{"formula": "TaSiC2", "sg": "R3m", "case": "P substituting for C (next to 3 Si and 1 Ta), 1 in 14", "xc": "MS2", "electronic DOS in a window of about ±0.4 eV centered on the Fermi energy [states/eV per atom]": 0.311}